First-principles data

formula  space group  case  functional  remark  result
Bi₂CaMn₂  P-3m1  -  DFT-LDA  not the ground state; doubtful: it includes the strain energy of another functional's geometry  energy of formation 0.4 eV/atom
KRhSe₂  R3m  (0001) in-plane biaxial strain of +3%, no out-of-plane cell relaxation  rev-vdW-DF2  -  energy relative to the unstrained cell 18.44 meV/atom; mean in-plane stress, positive in tension 3.926 GPa
AlCu₂InSe₄  I-42m  -  r²SCAN  -  energy of formation -0.7 eV/atom
Rb2Na2SeTe  P4mm  -  PET-MAD-S 1.6 (machine-learned potential)  -  lowest optical phonon at the zone centre (negative if imaginary) 55.57 cm⁻¹
Mn₃Pt  Pm-3m  -  rMS-RPBEl  doubtful  volume 12 Å³/atom
Mg₆O₈Pb  Fm-3m  -  r2SCAN+rVV10  doubtful  hole mass (harmonic mean over directions) 1.461 m_e
CoFe₃MnSc  R3m  -  r²SCAN  -  density 6.625 g/cm³; mean distance to the nearest neighbour 2.556 Å; lattice constant a 4.901 Å; lattice constant c 11.80 Å; mean distance from Fe to its 6 nearest neighbours 2.441 Å; mean distance from Co to its 6 nearest neighbours 2.422 Å
BePbSb₂  I-42d  under biaxial strain of +2% in the (100) plane  r2SCAN+D3(BJ)  -  volume 29 Å³/atom
Cd₃MgO₄  Pmmm  -  r²SCAN  -  energy of formation -1.6 eV/atom
AuCu₃Pt₂  P4/mmm  -  SCAN  doubtful: the average over energy may be far from the value at the Fermi level itself, and can even change the other way  density of states within about 0.2 eV of the Fermi level 0.383 states/eV per atom
Al₄PdSi  R-3m  -  r²SCAN  -  density 3.839 g/cm³; mean distance to the nearest neighbour 2.516 Å; lattice constant a 4.225 Å; lattice constant c 20.35 Å; mean distance from the Pd site to its 8 nearest neighbours 2.527 Å
AuIrV₆  Pm-3  -  DFT-LDA  -  energy of formation -0.3 eV/atom